Computed values

Calculations on a Σ13(510) grain boundary in Cu with its roomy atom taken out and S for its tight atom with PET-MAD (a learned potential, grain ang: 18, relaxed ang: 13) yield a segregation energy per defect of -0.359 eV and an excess volume of 1.04 Å.
With PET-MAD (a learned potential), we obtain for a Σ3 twist (110) grain boundary in Cu, second form, with its roomy atom taken out, in a 2-fold cell a segregation energy per defect of -0.18 eV, a boundary energy of 1.08 J/m² and an excess volume of 0.333 Å.
Calculations on a (10-12) grain boundary in Ru with S substituted at the large-volume site with r2SCAN yield a segregation energy per defect of -0.909 eV, a boundary energy of 0.154 J/m², an excess volume of 1.14 Å and a specific resistance of 0.6981 fΩ m².